{"formula": "MnCu3Te4", "sg": "P-43m", "xc": "HSE06 hybrid DFT", "DOS near EF (about ±0.4 eV) [states/eV per atom]": 0.419, "spin polarization near EF [%]": 19.77, "largest local spin magnetic moment μ_spin [Bohr magnetons]": 3.970}
{"formula": "TaNi2Al3", "sg": "P4/mmm", "xc": "DFT (PBEsol)", "DOS near EF (about ±0.4 eV) [states/eV per atom]": 0.412}
{"formula": "ZrAsS", "sg": "C2/m", "case": "neutral N interstitial (N_i), 30-atom simulation cell", "xc": "DFT-LDA", "DOS near EF (about ±0.4 eV) [states/eV per atom]": 0.148}
{"formula": "Ge10Si5C", "sg": "P1", "case": "neutral Si monovacancy (VSi) (site 3 of 5), 32-atom simulation cell", "xc": "GFN1-xTB (tight binding)", "DOS near EF (about ±0.4 eV) [states/eV per atom]": 0.294}
{"formula": "LaPd4P2", "sg": "P4_2/mnm", "case": "neutral N interstitial (N_i), 28-atom simulation cell", "xc": "HSE06 hybrid DFT", "DOS near EF (about ±0.4 eV) [states/eV per atom]": 0.416}
{"formula": "YAg8Al4", "sg": "C2/m", "case": "Li at the Ag position (LiAg) (12-fold site), 1/16 substitution", "xc": "DFT (PBEsol)", "DOS near EF (about ±0.4 eV) [states/eV per atom]": 0.345}
{"formula": "Nb3AlC", "sg": "Cmcm", "case": "neutral Nb monovacancy (VNb) (15-fold site), 30-atom simulation cell", "xc": "HSE06 hybrid DFT", "DOS near EF (about ±0.4 eV) [states/eV per atom]": 0.392}
{"formula": "Ca3Pt2In3", "sg": "P31m", "xc": "mBEEF", "DOS near EF (about ±0.4 eV) [states/eV per atom]": 0.523}
{"formula": "Sc4TiN4", "sg": "I4/m", "case": "Zr at the Sc position (ZrSc), 1/16 substitution", "xc": "DFT (PBEsol)", "DOS near EF (about ±0.4 eV) [states/eV per atom]": 0.415}
{"formula": "NbS", "sg": "P-3m1", "case": "Hf at the Nb position (HfNb), 1/18 substitution", "xc": "r2SCAN+SOC", "DOS near EF (about ±0.4 eV) [states/eV per atom]": 0.590}
{"formula": "Pd6AuSn12", "sg": "R-3", "case": "neutral Au on the Sn site (AuSn) (4-fold site), 38-atom simulation cell", "xc": "r2SCAN meta-GGA", "DOS near EF (about ±0.4 eV) [states/eV per atom]": 0.422}
{"formula": "Sr2YS3", "sg": "P-3m1", "case": "neutral Xe interstitial (Xe_i), 24-atom simulation cell", "xc": "HSE06 hybrid DFT", "DOS near EF (about ±0.4 eV) [states/eV per atom]": 0.209}
{"formula": "Pt5Cu7", "sg": "P3m1", "case": "Li substituting for Cu (site 6 of 7), 14.3% Li", "xc": "PBEsol+SOC", "DOS near EF (about ±0.4 eV) [states/eV per atom]": 0.492}
{"formula": "Zr2AgAl2", "sg": "P4/mbm", "xc": "optB88-vdW", "DOS near EF (about ±0.4 eV) [states/eV per atom]": 0.535}
{"formula": "MgZr3N4", "sg": "I4/mmm", "xc": "DFT (PBEsol)", "DOS near EF (about ±0.4 eV) [states/eV per atom]": 0.216}
{"formula": "ZrGaAl", "sg": "Pnma", "case": "neutral Zr on the Ga site (ZrGa), 24-atom simulation cell", "xc": "r2SCAN meta-GGA", "DOS near EF (about ±0.4 eV) [states/eV per atom]": 0.416}
{"formula": "V3Cr2Al2", "sg": "R-3m", "case": "neutral Al on the vanadium site (Al_V) (next to 6 Al, 4 Cr and 4 V), 28-atom simulation cell", "xc": "r2SCAN meta-GGA", "remark": "doubtful", "DOS near EF (about ±0.4 eV) [states/eV per atom]": 0.539, "spin polarization near EF [%]": 8.66, "total spin magnetic moment of the cell [Bohr magnetons]": 5.387, "largest local spin magnetic moment μ_spin [Bohr magnetons]": 2.433}
{"formula": "SrPdAuSn2", "sg": "Cmme", "case": "Bi at the Sn position (BiSn) (4-fold site), 1/12 substitution", "xc": "r2SCAN meta-GGA", "DOS near EF (about ±0.4 eV) [states/eV per atom]": 0.414}
{"formula": "BaPd2P4", "sg": "I4/mmm", "case": "O at the P position (OP), 1/16 substitution", "xc": "HISS+SOC", "DOS near EF (about ±0.4 eV) [states/eV per atom]": 0.161}
{"formula": "NiZrGeAs", "sg": "P4/nmm", "case": "Pt at the Ni position (PtNi), 1/8 substitution", "xc": "r2SCAN+rVV10", "DOS near EF (about ±0.4 eV) [states/eV per atom]": 0.478, "spin polarization near EF [%]": -31.04, "largest local spin magnetic moment μ_spin [Bohr magnetons]": 0.465}
{"formula": "Ba2AuIn4Ge3", "sg": "P-4m2", "case": "Hg at the In position (HgIn) (site 3 of 3), 12.5% Hg substitution", "xc": "rev-vdW-DF2", "DOS near EF (about ±0.4 eV) [states/eV per atom]": 0.430}
{"formula": "CaMgAl4", "sg": "F-43m", "case": "Cd at the Al position (CdAl), 6.25% Cd substitution", "xc": "OFR2", "DOS near EF (about ±0.4 eV) [states/eV per atom]": 0.507}
{"formula": "U2Co2Al", "sg": "P4/mbm", "case": "Mn at the Co position (MnCo), 1/12 substitution", "xc": "HSE06 hybrid DFT", "DOS near EF (about ±0.4 eV) [states/eV per atom]": 0.719}
{"formula": "NbPd2", "sg": "Immm", "xc": "optB88-vdW", "DOS near EF (about ±0.4 eV) [states/eV per atom]": 0.642}
{"formula": "Pd3In", "sg": "Pmmn", "case": "Mg at the In position (MgIn), 1/8 substitution", "xc": "HISS", "DOS near EF (about ±0.4 eV) [states/eV per atom]": 0.251}
{"formula": "MgRh2PdB", "sg": "P4/mmm", "case": "neutral B on the Pd site (BPd), 30-atom simulation cell", "xc": "r2SCAN+SOC", "DOS near EF (about ±0.4 eV) [states/eV per atom]": 0.602}
{"formula": "MnFe6Pt3Ni4", "sg": "P4mm", "xc": "r2SCAN+SOC", "DOS near EF (about ±0.4 eV) [states/eV per atom]": 0.689, "largest local spin magnetic moment μ_spin [Bohr magnetons]": 3.698, "maximum on-site orbital magnetic moment (absolute value) [Bohr magnetons]": 0.061}
{"formula": "MgCu2SnTe4", "sg": "P-42m", "case": "neutral Cu vacancy, 32-atom cell", "xc": "optB88-vdW", "DOS near EF (about ±0.4 eV) [states/eV per atom]": 0.412}
{"formula": "ZrMoN2", "sg": "Pnma", "case": "C substituting for N (next to 3 Mo and 3 Zr), 1 in 16", "xc": "TM", "DOS near EF (about ±0.4 eV) [states/eV per atom]": 0.282}
{"formula": "Hf3Pt2NiAl3", "sg": "P31m", "xc": "HISS", "DOS near EF (about ±0.4 eV) [states/eV per atom]": 0.219}
{"formula": "Hf5TiC2N4", "sg": "C2/m", "case": "Zr at the Hf position (ZrHf) (site 2 of 3), 10% Zr substitution", "xc": "r2SCAN meta-GGA", "DOS near EF (about ±0.4 eV) [states/eV per atom]": 0.273}
{"formula": "Pt3Au2Cu2", "sg": "P-1", "xc": "HISS", "DOS near EF (about ±0.4 eV) [states/eV per atom]": 0.346}